Task: estimate the DFT-r2SCAN result for carbon on the tin site (C_Sn) in Zn2SnO4 (No. 91).
Answer: closest carbon–oxygen distance, charge state 0 1.28 Å and displacement of C from the lattice site in charge state 0 1.17 Å